First-principles data

| Crystal | Symmetry | Method | Remark | Result |
|---|---|---|---|---|
| Ni$_{6}$Pd$_{5}$Pt | Immm | r2SCAN meta-GGA | - | electrons per atom (filled shells, Ni 3d) 8.7; band centre from the Fermi level (filled shells, Ni 3d) -2.00 eV; electrons per atom (filled shells, Pd 4d) 9.3; band centre from the Fermi level (filled shells, Pd 4d) -3.31 eV; electrons per atom (filled shells, Pt 5d) 9.0; band centre from the Fermi level (filled shells, Pt 5d) -3.67 eV |
| Ba$_{3}$CdU$_{2}$S$_{9}$ | P$\bar{3}$m1 | r²SCAN+rVV10 | - | band centre from the valence band top (filled shells, U 5f) -1.03 eV; electrons per atom (filled shells, S 3p) 4.8; band centre from the valence band top (filled shells, S 3p) -2.14 eV |
| Sr2PtIrN2 | Pmmm | r2SCAN meta-GGA | - | states at the Fermi level 0.28 per eV per atom |
| Cu2Mn(PO4)2 | P1 | r²SCAN+U | - | mean spins with what they induce (Mn) 5 μB |
| titanium(IV) telluride | R$\bar{3}$m | r²SCAN+rVV10 | - | colour CIELAB (L*) 62; colour CIELAB (a*) -3; colour CIELAB (b*) -4; colour CIELAB (C*) 5 |
| Mg$_{2}$Ru$_{2}$Ge | P4/mbm | r2SCAN meta-GGA | - | interband ε2 (0.5 eV) 19; interband ε2 (0.75 eV) 16; interband ε2 (1 eV) 17; interband ε2 (1.25 eV) 16; interband ε2 (1.5 eV) 18; interband ε2 (2 eV) 16 |
| ScMg$_{2}$Zn$_{6}$ | P6/mmm | r2SCAN meta-GGA | - | mean Bader basin volume (Sc) 11.7 Å³; mean Bader basin volume (Mg) 6.4 Å³; mean Bader basin volume (Zn) 21.0 Å³ |
| Zr$_{5}$NiPb$_{3}$ | P6$_{3}$/mcm | r2SCAN meta-GGA | - | absorption of a small sphere in water (400 to 700 nm) 13 μm²/μm³; absorption of a small sphere in water (700 to 1350 nm) 6.0 μm²/μm³ |
| KFeTc$_{2}$O$_{8}$ | C2/m | r²SCAN+U | - | unscreened plasma energy of free electrons 1.21 eV; least unscreened plasma energy over polarisations 0.40 eV; lowest plasmon 0.75 eV; width of clear window above plasmon 0.21 eV; sunlight absorbed by an opaque piece 84 %; daylight through a 10 nm film 95 % |
| Ba$_{3}$BeON$_{2}$ | P4/mmm | r2SCAN meta-GGA | - | mean Bader charge (Ba) 1.41 e; mean Bader charge (Be) 1.60 e; mean Bader charge (O) -1.47 e; mean Bader charge (N) -2.19 e |
| ScHfSe3 | C2/m | r2SCAN meta-GGA | - | plasma frequency 3.34 eV; rms Fermi velocity 5.29 ×10⁵ m/s; resistivity times mean free path 23.9 ×10⁻¹⁶ Ω m²; lowest plasma frequency 2.49 eV; highest plasma frequency 4.01 eV; resistivity times mean free path along best axis 16.1 ×10⁻¹⁶ Ω m² |
| C16H12B2Mn2O6 | P21/c | r²SCAN+rVV10 | - | nearest neighbours (H–C) 1.08 Å; nearest neighbours (C–O) 1.15 Å; nearest neighbours (H–B) 1.19 Å; nearest neighbours (C–C) 1.41 Å; nearest neighbours (Mn–C) 1.77 Å |
| BaSrMgSe$_{3}$ | Pnma | r²SCAN+rVV10 | - | energy above hull 30 meV/atom; cohesive energy 4.41 eV/atom; density 4.63 g/cm³ |
| Y$_{4}$Zr$_{2}$Sn$_{3}$N$_{3}$ | C2/c | r2SCAN meta-GGA | - | formation energy -1.29 eV per atom |
| Sc$_{7}$Au$_{2}$Te$_{2}$ | Imm2 | r2SCAN meta-GGA | - | reflectance (450 nm) 35 %; reflectance (550 nm) 42 %; reflectance (633 nm) 47 %; reflectance (650 nm) 48 % |
| Ca$_{2}$Zn$_{4}$In$_{3}$Al | P$\bar{4}$m2 | r2SCAN meta-GGA | - | interband ε2 (0.5 eV) 24; interband ε2 (0.75 eV) 22; interband ε2 (1 eV) 15; interband ε2 (1.25 eV) 13; interband ε2 (1.5 eV) 16; interband ε2 (2 eV) 27 |
| Rb$_{2}$Ni(H$_{2}$P$_{2}$O$_{7}$)$_{2}$·2H$_{2}$O | P$\bar{1}$ | r²SCAN+U | - | magnetisation 0.064 T |
| C$_{6}$H$_{4}$Cu$_{2}$N$_{2}$S$_{2}$ | Ama2 | r²SCAN+rVV10 | elastically unstable | elastic constant (C11) 49.0 GPa; elastic constant (C12) 28.6 GPa; elastic constant (C13) 28.7 GPa; elastic constant (C22) 44.5 GPa; elastic constant (C23) 39.0 GPa; elastic constant (C33) 196 GPa |
| C$_{12}$H$_{10}$Br$_{2}$Se$_{2}$ | P2$_{1}$ | r²SCAN+rVV10 | - | distance to the next valence band 0.00 eV |
| LaZn$_{2}$Sb$_{2}$ | P$\bar{3}$m1 | r²SCAN+rVV10 | metallic, and in good metals electrons carry most of the heat | bulk over shear modulus 2.67; longitudinal sound speed 3.74 km/s; transverse sound speed 1.87 km/s; mean sound speed 2.10 km/s; Debye temperature 211 K; minimum lattice thermal conductivity 0.47 W/(m K) |
| CsSrHgF$_{6}$ | Imma | HSE06 hybrid DFT | - | theoretical least direct gap 2.27 eV; theoretical band gap with spin-orbit coupling 2.21 eV |
| Hf$_{6}$SnBi | Pm$\bar{3}$ | r2SCAN meta-GGA | - | plasma frequency 3.91 eV; rms Fermi velocity 3.24 ×10⁵ m/s; resistivity times mean free path 11.2 ×10⁻¹⁶ Ω m² |
| TaRuP | Pnma | r2SCAN meta-GGA | - | elastic constant (C44) 141 GPa; elastic constant (C55) 139 GPa; elastic constant (C66) 126 GPa |
| Pd$_{2}$Pt$_{5}$Cu | I4/mmm | r2SCAN meta-GGA | - | plasma frequency 5.45 eV; rms Fermi velocity 4.07 ×10⁵ m/s; resistivity times mean free path 7.84 ×10⁻¹⁶ Ω m²; lowest plasma frequency 4.85 eV; highest plasma frequency 5.73 eV; resistivity times mean free path along best axis 7.11 ×10⁻¹⁶ Ω m² |
| Zr$_{4}$InAlC$_{2}$ | P$\bar{6}$m2 | r2SCAN meta-GGA | - | shear modulus 93.4 GPa; Young's modulus 226 GPa; Poisson ratio 0.21; density 6.16 g/cm³; hydrostatic bulk modulus 129 GPa; universal anisotropy index 0.04 |
| Sr3Sn2O7 | Cmcm | r2SCAN meta-GGA | - | gap slope with pressure 72.3 meV/GPa; theoretical gap slope with log volume -9.99 eV; theoretical least direct gap slope with log volume -10.3 eV; hydrostatic bulk modulus 138 GPa |
| Mg15Bi | P-6m2 | r2SCAN meta-GGA | - | states at the Fermi level 0.37 per eV per atom |
| Nb5GeB2 | I4/mcm | r2SCAN meta-GGA | - | mean Bader charge (Nb) 0.85 e; mean Bader charge (Ge) -1.49 e; mean Bader charge (B) -1.38 e |
| Pd$_{2}$Cu$_{3}$Zn$_{3}$ | Pmmm | r2SCAN meta-GGA | - | resistivity times mean free path along worst axis 11.5 ×10⁻¹⁶ Ω m² |
| Mg$_{6}$NiCu$_{5}$ | Immm | r2SCAN meta-GGA | - | mean Bader basin volume (Mg) 5.7 Å³; mean Bader basin volume (Ni) 24.8 Å³; mean Bader basin volume (Cu) 24.0 Å³ |
| Nb$_{2}$Ni$_{2}$In | P4$_{2}$/mnm | r2SCAN meta-GGA | - | unscreened plasma energy of free electrons 2.03 eV; least unscreened plasma energy over polarisations 1.56 eV; lowest plasmon 15.04 eV; sunlight absorbed by an opaque piece 40 %; daylight through a 10 nm film 17 %; width of hyperbolic range 0.00 eV |
| Mg$_{5}$Ag$_{6}$Sn | Cmmm | r2SCAN meta-GGA | - | mean Bader basin volume (Mg) 6.3 Å³; mean Bader basin volume (Ag) 27.5 Å³; mean Bader basin volume (Sn) 24.8 Å³ |